When NbCl<sub>5</sub> on the bare p(2×2)-reconstructed Ge(100) surface with buckled dimers (molecular adsorption, coverage 0.78 nm⁻²) is calculated with r2SCAN+rVV10 (remark: partly dissociated, with a bond stretched by over 18%), the shortest Nb(adsorbate)-Ge(surface) bond length is 2.75 Å, the shortest Cl(adsorbate)-Ge(surface) bond length is 2.33 Å and the maximum change in Nb–Cl bond length upon adsorption is 0.492 Å.